First-principles data

[AM05] Cs2InSb (P21/m, No. 11): computed VBM–CBM gap = 0.34 eV
[HSE06] PtBiSn6 (R-3, No. 148): computed VBM–CBM gap = 0.00 eV
[PBEsol+D3] NaClF (I4/mmm, No. 139): computed VBM–CBM gap = 1.71 eV
[HLE17] CuSnBi (R-3m), at 1.5 GPa: computed VBM–CBM gap = 0.00 eV
[GW (G0W0 from r2SCAN)] NaNbWO6 (P-421m): computed VBM–CBM gap = 3.93 eV
[LDA] FeCoPI (Pmm2, No. 25): computed VBM–CBM gap = 0.00 eV
[r2SCAN] LiCu2F4 (Fd-3m), on the lattice of LiAg2F4: computed VBM–CBM gap = 0.00 eV
[HSE06] YAuZn2Ge (I4mm, No. 107), on the lattice of CaAuZn2Ge: computed VBM–CBM gap = 0.00 eV
[rMS-RPBEl] Mn4Fe2PtNi3 (P4mm, No. 99): computed VBM–CBM gap = 0.00 eV
[PBEsol] In4AlP3SbAs (P1) (remark: doubtful: the gap is so narrow that the bands may be crossed or inverted): computed VBM–CBM gap = 0.09 eV
[PBEsol] AgAu2InBi2 (P-4m2, No. 115): computed VBM–CBM gap = 0.00 eV
[r2SCAN+D4] CuAl2S3I (Cm, No. 8): computed VBM–CBM gap = 1.96 eV